{"formula": "Ba2SrAg3P3", "sg": "P-6m2", "xc": "HSEsol", "calculated band gap [eV]": 0.29}
{"formula": "TlPb3", "sg": "Pm-3m", "xc": "DFT (r2SCAN)", "E_form [eV atom⁻¹]": -0.01}